Relaxed structures from a DFT study of these cases:
- an O vacancy with added 2 F near the interface of monoclinic HfO2(001) on amorphous SiO2
- an O vacancy near the interface of monoclinic HfO2(001) on amorphous SiO2

They can include metastable forms and reference structures, such as a clean host or a free molecule. Learned potentials proposed many of the starting structures, and made any amorphous part.

A periodic cell (F2Hf50O177Si39, charge +2), relaxed in r2SCAN:
268
Lattice="11.4649 0 0 0.1224 11.5557 0 0 0 26.6217" pbc="T T T"
O 0.541 4.07 0.045
O 10.477 1.839 0.097
O 2.884 8.63 0.1
O 7.933 8.84 0.122
O 3.432 11.297 0.102
O 1.187 6.716 0.21
O 6.104 4.141 0.286
O 2.77 2.27 0.518
O 0.588 9.29 0.526
O 7.444 0.238 0.631
O 9.652 5.271 0.566
Hf 5.671 11.391 0.657
O 5.473 6.972 0.77
Hf 3.554 6.762 0.914
Hf 9.987 9.007 0.967
Hf 0.767 2.222 1.208
Hf 7.721 4.493 1.209
Hf 9.117 0.784 1.391
Hf 4.693 3.175 1.366
Hf 0.13 5.575 1.577
Hf 2.397 10.084 1.557
O 3.567 4.884 1.741
Hf 6.817 7.992 1.675
O 1.168 0.294 1.784
O 8.278 2.688 1.791
O 5.819 9.714 1.881
O 10.621 7.345 2.004
O 5.456 1.444 2.364
O 10.124 10.685 2.413
O 0.901 3.762 2.541
O 7.747 6.156 2.467
O 3.276 8.34 2.58
O 10.795 1.745 2.733
O 8.604 8.67 2.723
O 6.276 4.03 2.806
O 1.649 6.277 2.844
O 3.836 10.961 2.799
O 8.138 0.56 3.293
O 3.539 2.851 3.252
O 10.348 5.126 3.276
O 1.26 9.738 3.333
O 5.895 7.584 3.511
Hf 0.315 11.546 3.647
Hf 7.117 2.288 3.653
Hf 2.602 4.614 3.677
Hf 9.486 6.968 3.699
Hf 4.817 9.337 3.74
Hf 3.957 1.046 4.022
Hf 10.835 3.336 4.135
Hf 6.317 5.682 4.15
Hf 1.759 7.917 4.143
Hf 8.656 10.295 4.088
O 1.917 0.802 4.405
O 8.825 3.054 4.487
O 4.308 5.412 4.451
O 6.634 10.046 4.451
O 11.21 7.611 4.556
O 5.848 1.307 5.04
O 1.29 3.612 5.103
O 8.215 5.914 5.13
O 10.538 10.524 5.071
O 3.635 8.243 5.176
O 11.118 1.447 5.33
O 6.565 3.777 5.375
O 2.038 6.045 5.411
O 8.912 8.376 5.371
O 4.346 10.706 5.372
O 3.576 1.999 5.949
O 8.265 11.275 5.943
O 10.481 4.292 6.006
O 5.949 6.568 6.066
O 1.372 8.857 6.077
Hf 1.567 1.721 6.265
Hf 8.454 4.05 6.323
Hf 3.923 6.354 6.328
Hf 10.82 8.602 6.346
Hf 6.267 10.963 6.28
Hf 9.885 0.414 6.693
Hf 5.301 2.749 6.692
Hf 0.753 5.023 6.746
Hf 7.693 7.34 6.779
Hf 3.115 9.664 6.764
O 2.045 11.391 7.012
O 8.904 2.215 7.11
O 4.299 4.517 7.113
O 11.176 6.744 7.138
O 6.678 9.111 7.104
O 6.181 1.053 7.667
O 1.639 3.33 7.723
O 10.874 10.276 7.676
O 8.559 5.645 7.8
O 3.982 7.924 7.778
O 0.054 1.3 7.947
O 4.774 10.533 7.949
O 6.976 3.642 7.985
O 2.395 5.922 8.016
O 9.329 8.204 8.018
O 8.804 0.1 8.532
O 4.325 2.482 8.59
O 11.204 4.714 8.722
O 6.637 7.041 8.713
O 2.242 9.435 8.772
Hf 7.853 1.882 8.881
Hf 3.272 4.184 8.93
Hf 5.652 8.815 8.931
Hf 1.075 11.115 8.877
Hf 10.258 6.494 9.037
Hf 4.677 0.615 9.276
Hf 2.467 7.485 9.344
Hf 9.37 9.858 9.304
Hf 0.096 2.834 9.37
Hf 7.067 5.199 9.406
O 2.656 0.472 9.553
O 0.463 7.593 9.555
O 7.386 9.549 9.728
O 9.559 2.507 9.835
O 5.01 4.95 9.847
O 11.238 10.113 10.243
O 6.567 0.853 10.284
O 1.964 3.208 10.327
O 8.889 5.413 10.446
O 0.42 0.956 10.531
O 7.254 3.317 10.545
O 4.357 7.794 10.455
O 5.161 10.248 10.522
O 2.694 5.646 10.628
O 9.538 7.923 10.687
O 4.276 1.577 11.127
O 8.966 10.954 11.145
F 0.064 5.992 11.235
O 11.204 3.506 11.445
Hf 2.269 1.201 11.507
O 6.623 6.128 11.546
O 2.08 8.423 11.519
Hf 9.165 3.618 11.62
Hf 4.636 5.899 11.609
Hf 11.347 8.311 11.611
Hf 7.089 10.471 11.587
Hf 6.081 2.215 11.803
Hf 10.614 0.009 11.875
Hf 1.398 4.565 11.912
Hf 4.03 9.451 11.966
O 2.838 10.924 12.017
Hf 8.374 7.02 12.197
O 7.453 8.72 12.415
O 4.881 3.886 12.52
O 1.62 7.613 12.659
O 10.972 9.856 12.727
O 9.585 1.62 12.837
O 7.142 0.673 12.899
O 2.44 2.88 12.859
O 9.302 5.028 13.041
O 7.582 3.075 13.059
O 4.182 7.671 13.128
O 5.409 10.524 13.096
O 0.739 0.663 13.153
O 2.96 5.494 13.212
O 10.398 7.264 13.153
O 4.714 1.589 13.634
Si 3.894 3.064 13.561
F 0.305 5.199 13.622
Si 8.196 1.694 13.678
Si 2.833 7.008 13.72
Si 10.12 5.934 14.126
Si 5.019 0.063 14.283
O 1.591 9.879 14.336
Si 0.843 11.348 14.514
O 8.554 6.755 14.556
O 3.785 3.544 15.052
O 3.877 11.04 15.05
O 10.787 11.093 15.062
O 2.291 7.453 15.157
O 8.158 1.68 15.293
O 6.124 0.22 15.419
O 10.492 5.387 15.618
Si 1.591 8.868 15.616
O 8.974 9.171 15.609
O 1.531 0.484 15.755
Si 8.416 7.669 15.913
O 11.509 8.704 16.019
Si 10.356 9.872 16.056
Si 6.853 1.387 16.268
Si 2.911 11.178 16.34
O 5.93 2.726 16.382
O 6.902 7.737 16.425
Si 4.555 3.601 16.474
O 4.767 5.183 16.695
O 2.445 9.662 16.749
O 9.259 7.004 17.136
Si 10.419 5.871 17.184
O 3.512 0.387 17.542
O 10.255 10.47 17.527
O 3.518 3.023 17.553
O 0.377 6.522 17.57
O 4.691 7.703 17.648
O 7.182 0.803 17.729
Si 6.209 8.284 17.789
O 6.467 9.869 17.816
Si 4.332 6.138 17.938
O 10.136 4.74 18.333
O 2.783 5.985 18.278
Si 3.135 1.716 18.415
Si 7.069 11.072 18.728
O 1.566 1.653 18.75
Si 1.348 6.394 18.858
Si 10.106 10.649 19.121
O 5.224 5.59 19.162
O 6.777 7.695 19.199
O 8.506 10.735 19.41
O 10.776 0.423 19.553
O 1.435 7.794 19.629
O 4.064 1.743 19.713
Si 10.829 4.429 19.809
O 0.755 5.261 19.84
O 5.936 11.311 19.849
Si 0.46 1.487 19.933
O 10.811 9.408 19.889
O 11.15 2.882 20.057
Si 6.285 6.408 20.057
O 7.539 5.471 20.382
Si 0.789 8.971 20.502
O 1.864 10.194 20.484
Si 4.888 0.769 20.703
O 9.912 4.865 21.068
O 1.257 1.047 21.291
O 5.509 6.771 21.444
O 5.966 1.669 21.491
O 3.744 0.016 21.603
Si 2.26 11.269 21.648
Si 8.424 5.002 21.651
O 5.276 4.147 21.944
O 0.587 8.512 22.046
O 7.809 3.582 22.207
Si 6.307 2.968 22.372
Si 5.065 5.648 22.528
O 8.354 6.165 22.801
O 3.567 5.779 23.059
O 1.769 10.61 23.07
Si 0.78 9.338 23.422
O 6.007 5.774 23.843
O 6.047 2.445 23.895
O 10.808 9.813 23.971
Si 7.382 6.557 24.053
O 10.106 0.695 24.331
O 1.687 4.731 24.347
O 7.092 8.12 24.297
O 11.264 2.967 24.402
Si 3.22 5.165 24.526
O 8.289 10.369 24.492
O 3.512 1.393 24.584
O 1.345 8.382 24.6
O 10.664 5.462 24.771
Si 9.81 10.752 24.802
Si 4.788 2.402 24.883
O 4.103 3.855 24.92
Si 0.328 4.351 25.055
Si 11.082 1.601 25.196
Si 7.271 9.391 25.295
O 8.096 5.984 25.41
O 1.108 1.045 25.687
O 3.479 6.215 25.675
O 5.939 10.187 25.707
Si 9.665 6.18 25.808
Si 2.745 1.064 25.975
O 10.121 7.694 26.017
Si 1.385 8.202 26.196
O 5.197 1.803 26.361
O 9.97 10.759 26.427

A periodic cell (F2Hf50O177Si39, charge +1, net moment 1 μB), relaxed in r2SCAN:
268
Lattice="11.4649 0 0 0.1224 11.5557 0 0 0 26.6217" pbc="T T T"
O 0.531 4.077 0.046
O 10.476 1.845 0.103
O 2.873 8.639 0.079
O 7.933 8.848 0.123
O 3.429 11.308 0.088
O 1.176 6.72 0.204
O 6.116 4.153 0.288
O 2.762 2.283 0.506
O 0.579 9.298 0.51
O 7.44 0.255 0.626
O 9.648 5.282 0.559
O 5.468 7.003 0.745
Hf 5.666 11.405 0.676
Hf 3.554 6.78 0.916
Hf 9.985 9.015 0.977
Hf 0.766 2.231 1.216
Hf 7.728 4.497 1.221
Hf 9.112 0.79 1.402
Hf 4.698 3.189 1.369
Hf 2.393 10.094 1.545
Hf 0.128 5.58 1.582
O 3.583 4.903 1.736
Hf 6.819 7.991 1.679
O 1.168 0.305 1.774
O 8.288 2.696 1.799
O 5.84 9.727 1.883
O 10.621 7.353 2.001
O 5.459 1.453 2.358
O 10.123 10.691 2.414
O 0.901 3.771 2.538
O 7.744 6.165 2.463
O 3.279 8.354 2.558
O 10.798 1.749 2.741
O 8.606 8.675 2.727
O 6.28 4.033 2.811
O 1.655 6.281 2.833
O 3.845 10.972 2.772
O 3.535 2.863 3.227
O 8.132 0.564 3.29
O 10.338 5.129 3.263
O 1.253 9.746 3.3
O 5.883 7.586 3.496
Hf 0.199 0.003 3.656
Hf 7.126 2.3 3.671
Hf 2.609 4.627 3.681
Hf 9.489 6.976 3.71
Hf 4.827 9.354 3.733
Hf 3.962 1.061 4.016
Hf 10.839 3.349 4.146
Hf 1.76 7.934 4.13
Hf 8.663 10.305 4.101
Hf 6.317 5.692 4.164
O 1.922 0.812 4.393
O 8.833 3.047 4.502
O 4.312 5.409 4.46
O 6.646 10.039 4.458
O 11.214 7.604 4.553
O 5.855 1.323 5.035
O 1.295 3.639 5.092
O 8.22 5.927 5.124
O 10.546 10.543 5.079
O 3.639 8.26 5.151
O 11.127 1.462 5.343
O 4.364 10.739 5.342
O 6.581 3.792 5.382
O 2.048 6.073 5.41
O 8.93 8.392 5.375
O 3.579 2.045 5.906
O 8.274 11.306 5.94
O 10.488 4.322 5.992
O 1.363 8.92 5.994
O 5.951 6.6 6.052
Hf 1.574 1.755 6.268
Hf 8.465 4.054 6.343
Hf 6.275 10.974 6.288
Hf 3.923 6.365 6.35
Hf 10.831 8.614 6.352
Hf 9.894 0.418 6.726
Hf 5.296 2.764 6.703
Hf 3.113 9.685 6.722
Hf 0.766 5.048 6.758
Hf 7.697 7.352 6.787
O 2.086 11.452 7.008
O 8.937 2.227 7.145
O 4.332 4.542 7.123
O 11.202 6.777 7.146
O 6.718 9.141 7.116
O 6.192 1.064 7.665
O 1.641 3.35 7.708
O 10.888 10.274 7.702
O 8.564 5.652 7.782
O 4.008 7.962 7.752
O 4.782 10.543 7.93
O 0.071 1.307 7.962
O 6.988 3.634 7.994
O 2.418 5.936 8.028
O 9.334 8.209 8.033
O 4.276 2.465 8.546
O 8.803 0.075 8.553
O 2.159 9.428 8.568
O 11.169 4.706 8.681
O 6.65 7.046 8.684
Hf 7.862 1.873 8.907
Hf 5.663 8.827 8.94
Hf 1.097 11.133 8.864
Hf 3.273 4.22 8.958
Hf 10.25 6.493 9.046
Hf 4.688 0.62 9.275
Hf 0.109 2.87 9.39
Hf 7.052 5.207 9.411
Hf 2.526 7.595 9.369
Hf 9.364 9.828 9.373
O 2.677 0.384 9.613
O 0.499 7.524 9.566
O 5.026 4.928 9.849
O 7.388 9.516 9.788
O 9.577 2.433 9.896
O 6.561 0.839 10.284
O 1.951 3.265 10.312
O 11.239 10.145 10.269
O 8.882 5.401 10.413
O 4.442 7.757 10.398
O 0.439 0.986 10.531
O 7.277 3.306 10.547
O 5.118 10.241 10.525
O 2.729 5.664 10.661
O 9.634 7.915 10.687
O 4.277 1.663 11.06
F 11.336 5.903 11.129
O 2.125 8.717 11.142
O 8.956 10.957 11.201
O 11.21 3.51 11.449
Hf 2.304 1.247 11.521
O 6.655 6.16 11.509
Hf 9.165 3.641 11.625
Hf 4.661 5.921 11.622
Hf 0.187 8.06 11.593
Hf 7.041 10.446 11.647
Hf 10.587 0.159 11.822
Hf 6.074 2.214 11.81
Hf 3.851 9.425 11.904
Hf 1.384 4.681 11.986
Hf 8.447 7.048 12.148
O 2.95 11.104 12.232
O 11.118 9.837 12.441
O 4.955 3.899 12.494
O 7.52 8.73 12.467
O 1.43 6.867 12.738
O 2.434 2.925 12.838
O 7.145 0.675 12.905
O 9.583 1.66 12.871
O 9.22 5.081 13.029
O 4.01 7.627 13.023
O 7.577 3.085 13.075
O 5.393 10.519 13.101
O 0.669 0.642 13.156
O 10.399 7.253 13.19
O 3.164 5.301 13.334
Si 3.886 3.189 13.537
O 4.714 1.648 13.567
Si 8.175 1.704 13.686
F 0.133 4.95 13.661
Si 2.729 6.836 13.681
Si 4.955 0.108 14.217
Si 10.078 5.916 14.158
O 1.557 9.764 14.249
Si 0.808 11.241 14.447
O 8.562 6.724 14.639
O 10.717 10.888 14.856
O 3.78 11.165 14.999
O 3.783 3.441 15.093
O 2.351 7.387 15.157
O 8.142 1.652 15.301
O 6.035 0.257 15.4
Si 1.623 8.779 15.569
O 10.478 5.375 15.662
O 8.954 9.111 15.741
O 1.371 0.34 15.772
Si 8.398 7.601 15.996
O 11.54 8.645 16.018
Si 10.374 9.796 16.034
Si 6.821 1.372 16.255
Si 2.851 11.158 16.307
O 5.957 2.741 16.43
Si 4.56 3.575 16.491
O 6.873 7.674 16.474
O 4.749 5.164 16.692
O 2.486 9.607 16.672
Si 10.405 5.826 17.229
O 9.223 6.936 17.235
O 10.384 10.545 17.447
O 3.413 0.365 17.531
O 3.537 3.01 17.594
O 0.352 6.496 17.629
O 7.166 0.767 17.706
O 4.649 7.68 17.676
Si 6.165 8.262 17.807
O 6.417 9.848 17.808
Si 4.313 6.107 17.939
O 2.77 5.925 18.295
Si 3.117 1.697 18.421
O 10.149 4.674 18.369
Si 7.08 11.034 18.697
O 1.552 1.699 18.781
Si 1.347 6.349 18.891
Si 10.157 10.638 19.046
O 5.221 5.567 19.16
O 6.737 7.704 19.228
O 8.549 10.671 19.301
O 10.789 0.403 19.568
O 4.069 1.665 19.702
O 1.471 7.743 19.67
O 10.858 9.379 19.791
Si 10.827 4.395 19.852
O 0.759 5.216 19.881
O 6.003 11.283 19.875
Si 0.463 1.474 19.965
O 11.13 2.85 20.147
Si 6.265 6.398 20.063
O 7.529 5.473 20.387
Si 0.804 8.95 20.483
O 1.888 10.165 20.477
Si 4.915 0.727 20.703
O 9.902 4.869 21.091
O 1.285 1.012 21.301
O 5.484 6.759 21.446
O 5.963 1.665 21.489
Si 2.289 11.233 21.647
O 3.899 11.523 21.607
Si 8.41 5.009 21.66
O 5.261 4.139 21.951
O 0.543 8.529 22.029
O 7.796 3.587 22.211
Si 6.297 2.964 22.374
Si 5.05 5.641 22.536
O 8.334 6.178 22.8
O 3.552 5.776 23.062
O 1.792 10.577 23.066
Si 0.768 9.332 23.416
O 5.996 5.777 23.846
O 6.043 2.44 23.895
O 10.81 9.836 23.969
Si 7.367 6.57 24.057
O 10.089 0.706 24.337
O 1.68 4.718 24.349
O 7.071 8.131 24.302
O 11.242 2.976 24.406
Si 3.208 5.165 24.533
O 8.286 10.367 24.49
O 3.508 1.405 24.578
O 1.322 8.362 24.586
O 10.661 5.475 24.767
Si 9.803 10.76 24.808
Si 4.785 2.408 24.887
O 4.107 3.864 24.917
Si 0.316 4.357 25.059
Si 11.072 1.609 25.202
Si 7.262 9.401 25.304
O 8.093 5.998 25.404
O 1.102 1.049 25.669
O 3.465 6.222 25.675
O 5.936 10.203 25.714
Si 9.662 6.194 25.807
Si 2.736 1.074 25.969
O 10.116 7.708 26.012
Si 1.372 8.203 26.187
O 5.194 1.815 26.362
O 9.963 10.766 26.429

A periodic cell (F2Hf50O177Si39, charge +1, net moment 1 μB), relaxed in r2SCAN:
268
Lattice="11.4649 0 0 0.1224 11.5557 0 0 0 26.6217" pbc="T T T"
O 0.527 4.071 0.045
O 10.477 1.836 0.099
O 2.873 8.632 0.082
O 7.932 8.845 0.122
O 3.43 11.303 0.084
O 1.168 6.717 0.197
O 6.119 4.147 0.285
O 2.763 2.277 0.504
O 0.581 9.296 0.507
O 7.441 0.248 0.627
O 9.652 5.279 0.559
Hf 5.666 11.4 0.68
O 5.462 6.994 0.756
Hf 3.548 6.775 0.931
Hf 9.987 9.012 0.974
Hf 0.767 2.226 1.212
Hf 7.731 4.493 1.217
Hf 9.113 0.786 1.399
Hf 4.703 3.184 1.369
Hf 2.396 10.091 1.542
Hf 0.13 5.576 1.579
O 3.586 4.892 1.735
Hf 6.821 7.984 1.676
O 1.17 0.3 1.77
O 8.291 2.691 1.795
O 5.843 9.72 1.881
O 10.624 7.349 1.998
O 5.464 1.448 2.358
O 10.126 10.687 2.41
O 0.906 3.767 2.535
O 7.748 6.159 2.461
O 3.284 8.352 2.559
O 10.801 1.746 2.736
O 8.609 8.671 2.722
O 6.284 4.028 2.808
O 1.668 6.28 2.821
O 3.852 10.969 2.766
O 3.542 2.857 3.228
O 8.139 0.561 3.289
O 10.345 5.125 3.261
O 1.257 9.742 3.297
O 5.892 7.583 3.499
Hf 0.203 -0.001 3.651
Hf 7.13 2.296 3.669
Hf 2.614 4.62 3.678
Hf 9.492 6.972 3.705
Hf 4.832 9.349 3.732
Hf 3.968 1.054 4.014
Hf 10.844 3.345 4.143
Hf 1.766 7.929 4.128
Hf 8.667 10.3 4.097
Hf 6.322 5.686 4.161
O 1.927 0.805 4.388
O 8.839 3.044 4.497
O 4.317 5.404 4.455
O 11.22 7.596 4.548
O 6.652 10.038 4.452
O 5.86 1.317 5.032
O 1.301 3.632 5.088
O 8.225 5.922 5.12
O 3.645 8.252 5.149
O 10.552 10.537 5.074
O 11.132 1.457 5.336
O 4.368 10.732 5.338
O 6.585 3.785 5.378
O 2.053 6.066 5.403
O 8.935 8.387 5.367
O 3.585 2.034 5.905
O 8.281 11.297 5.937
O 10.494 4.319 5.989
O 1.369 8.914 5.989
O 5.957 6.587 6.052
Hf 1.58 1.746 6.264
Hf 8.47 4.049 6.339
Hf 3.928 6.356 6.347
Hf 10.836 8.611 6.343
Hf 6.28 10.968 6.283
Hf 9.901 0.415 6.719
Hf 5.301 2.757 6.702
Hf 3.119 9.674 6.722
Hf 0.775 5.041 6.753
Hf 7.703 7.345 6.782
O 2.093 11.441 7.003
O 8.947 2.224 7.139
O 4.335 4.533 7.118
O 11.214 6.775 7.143
O 6.72 9.131 7.105
O 6.2 1.056 7.661
O 1.644 3.344 7.7
O 10.895 10.268 7.694
O 8.571 5.644 7.779
O 4.016 7.951 7.751
O 4.788 10.534 7.924
O 0.079 1.297 7.953
O 6.992 3.627 7.989
O 2.422 5.927 8.02
O 9.342 8.205 8.02
O 8.816 0.077 8.546
O 4.284 2.458 8.546
O 2.162 9.413 8.568
O 11.18 4.704 8.681
O 6.661 7.042 8.683
Hf 7.873 1.872 8.903
Hf 5.669 8.822 8.934
Hf 1.107 11.124 8.858
Hf 3.275 4.212 8.959
Hf 10.26 6.489 9.031
Hf 4.701 0.612 9.269
Hf 0.12 2.862 9.38
Hf 7.045 5.198 9.408
Hf 2.537 7.575 9.372
Hf 9.376 9.829 9.358
O 2.691 0.37 9.604
O 0.509 7.495 9.582
O 5.029 4.914 9.843
O 7.397 9.52 9.767
O 9.58 2.434 9.895
O 6.58 0.833 10.276
O 1.966 3.237 10.299
O 11.249 10.136 10.26
O 8.884 5.41 10.418
O 4.45 7.76 10.396
O 0.449 0.977 10.521
O 7.294 3.306 10.546
O 5.13 10.24 10.518
O 2.743 5.672 10.654
O 9.647 7.918 10.658
O 4.301 1.637 11.062
F 11.312 5.902 11.184
O 2.125 8.694 11.152
O 8.967 10.95 11.189
O 11.211 3.497 11.417
Hf 2.319 1.238 11.509
O 6.652 6.149 11.485
Hf 9.186 3.645 11.629
Hf 4.642 5.915 11.621
Hf 0.203 8.038 11.603
Hf 7.047 10.452 11.627
Hf 10.599 0.149 11.811
Hf 6.095 2.209 11.804
Hf 3.859 9.421 11.899
Hf 1.375 4.643 12.017
Hf 8.437 7.047 12.055
O 2.956 11.094 12.231
O 7.513 8.716 12.418
O 11.12 9.821 12.428
O 4.981 3.885 12.483
O 2.483 2.895 12.821
O 1.396 6.852 12.787
O 7.165 0.672 12.9
O 9.6 1.654 12.863
O 3.995 7.644 13.023
O 0.672 0.626 13.147
O 7.602 3.086 13.071
O 9.252 5.093 13.062
O 5.409 10.514 13.096
O 10.321 7.286 13.239
O 3.221 5.321 13.306
Si 3.919 3.171 13.53
O 4.748 1.641 13.576
Si 8.195 1.701 13.682
F 0.421 4.65 13.716
Si 2.728 6.83 13.687
Si 4.974 0.097 14.219
Si 9.876 6.037 14.23
O 1.555 9.753 14.248
Si 0.809 11.232 14.441
O 8.426 6.736 14.722
O 10.716 10.88 14.855
O 3.794 11.157 14.998
O 3.812 3.465 15.078
O 2.364 7.381 15.17
O 8.152 1.654 15.297
O 6.052 0.248 15.405
O 10.485 5.452 15.619
Si 1.625 8.77 15.569
O 1.377 0.335 15.761
O 8.945 9.116 15.776
O 11.537 8.641 16.017
Si 10.379 9.797 16.04
Si 8.348 7.636 16.076
Si 6.829 1.376 16.252
Si 2.855 11.152 16.3
O 5.964 2.744 16.427
Si 4.567 3.583 16.487
O 6.834 7.708 16.554
O 4.757 5.169 16.717
O 2.484 9.605 16.67
Si 10.412 5.846 17.216
O 9.212 6.938 17.265
O 3.411 0.36 17.528
O 10.398 10.55 17.45
O 3.534 3.003 17.575
O 0.356 6.509 17.62
O 7.172 0.782 17.71
O 4.602 7.695 17.714
O 6.362 9.888 17.831
Si 6.103 8.306 17.866
Si 4.301 6.11 17.958
O 10.16 4.672 18.334
O 2.759 5.902 18.305
Si 3.113 1.696 18.41
Si 7.073 11.058 18.707
O 1.548 1.696 18.772
Si 1.343 6.357 18.89
Si 10.155 10.642 19.046
O 5.21 5.592 19.186
O 6.684 7.763 19.286
O 8.543 10.666 19.288
O 10.778 0.41 19.571
O 4.063 1.673 19.694
O 1.475 7.756 19.658
Si 10.817 4.401 19.833
O 10.854 9.383 19.796
O 0.738 5.236 19.881
O 6.014 11.31 19.898
Si 0.458 1.48 19.957
O 11.128 2.86 20.129
Si 6.24 6.432 20.096
O 7.515 5.516 20.396
Si 0.804 8.957 20.48
O 1.882 10.177 20.474
Si 4.905 0.746 20.708
O 9.881 4.873 21.064
O 1.276 1.023 21.297
O 5.942 1.688 21.499
O 5.464 6.781 21.481
Si 2.28 11.244 21.646
O 3.888 11.537 21.607
Si 8.399 5.024 21.656
O 5.249 4.157 21.961
O 0.551 8.527 22.025
O 7.786 3.601 22.201
Si 6.287 2.982 22.381
Si 5.039 5.651 22.561
O 8.335 6.18 22.81
O 3.541 5.784 23.084
O 1.782 10.585 23.063
Si 0.767 9.331 23.413
O 6.046 2.457 23.903
O 5.995 5.773 23.863
O 10.804 9.825 23.962
Si 7.366 6.569 24.067
O 10.093 0.698 24.33
O 7.068 8.13 24.304
O 11.237 2.97 24.403
O 1.674 4.71 24.352
Si 3.199 5.161 24.549
O 8.283 10.366 24.488
O 3.513 1.402 24.577
O 1.327 8.366 24.583
O 10.655 5.469 24.765
Si 9.802 10.753 24.803
Si 4.786 2.409 24.892
O 4.1 3.861 24.928
Si 0.309 4.35 25.059
Si 11.073 1.601 25.198
Si 7.261 9.401 25.305
O 8.091 5.998 25.414
O 1.105 1.045 25.663
O 3.457 6.215 25.69
O 5.934 10.202 25.714
Si 9.663 6.192 25.808
Si 2.739 1.07 25.966
O 10.116 7.707 26.007
Si 1.373 8.2 26.185
O 5.196 1.81 26.364
O 9.964 10.761 26.424
